{"compound": "Ru2CoAl3", "space_group": "P4/nmm", "system": "(100) surface, 6.2 Å film", "method": "GGA-PBEsol", "average nearest-neighbor distance [angstrom]": 2.502, "distance between the top and bottom atomic planes of the slab [angstrom]": 4.177, "shortest interatomic contact [angstrom]": 2.449}
{"compound": "EuCrO3", "system": "(001)-oriented film, about 8 Å thick, with Se for the outermost O", "method": "GGA-PBEsol", "average nearest-neighbor distance [angstrom]": 2.056, "thickness d from the bottommost to the topmost atom [angstrom]": 8.994, "dNN between a substituted site and the rest of the film [angstrom]": 2.348}
{"compound": "Ni3In4", "space_group": "C2/m", "system": "(001) surface, 9.8 Å film", "method": "r²SCAN", "average nearest-neighbor distance [angstrom]": 2.550, "distance between the top and bottom atomic planes of the slab [angstrom]": 8.041, "shortest interatomic contact [angstrom]": 2.471}
{"compound": "KTiS2", "space_group": "R3m", "system": "(11-20) surface, 5.3 Å film", "method": "r²SCAN", "average nearest-neighbor distance [angstrom]": 2.554, "distance between the top and bottom atomic planes of the slab [angstrom]": 4.793, "shortest interatomic contact [angstrom]": 2.323}
{"compound": "BaCuBi", "space_group": "I41md", "system": "(110) surface, 8.3 Å film", "method": "r²SCAN", "average nearest-neighbor distance [angstrom]": 2.871, "distance between the top and bottom atomic planes of the slab [angstrom]": 7.064, "shortest interatomic contact [angstrom]": 2.586}
{"compound": "TiTa2Mo", "space_group": "Immm", "system": "(010) surface, 4.6 Å film", "method": "r²SCAN", "average nearest-neighbor distance [angstrom]": 2.639, "distance between the top and bottom atomic planes of the slab [angstrom]": 2.161, "shortest interatomic contact [angstrom]": 2.594}
{"compound": "TaFeRhZn", "space_group": "F-43m", "system": "(110) surface, 10.6 Å film", "method": "r²SCAN", "average nearest-neighbor distance [angstrom]": 2.553, "distance between the top and bottom atomic planes of the slab [angstrom]": 8.912, "shortest interatomic contact [angstrom]": 2.476}
{"compound": "germanium monosulfide (GeS)", "space_group": "P3m1", "system": "2D sheet, 2 layers", "method": "rVV10", "average nearest-neighbor distance [angstrom]": 2.440, "thickness d from the bottommost to the topmost atom [angstrom]": 5.894, "mean spacing of neighbouring layers [angstrom]": 4.543}